Simulation summary

Formula; Symmetry; Theory; Hyperbolic window width [eV]; Average interband dielectric loss factor ε″ over the 800–2500 nm band
MgNi2In; P6_3/mmc; DFT-r2SCAN; 0.00; 20
Ba2Rh3PtSb4; P-4m2; DFT-r2SCAN; 0.00; 30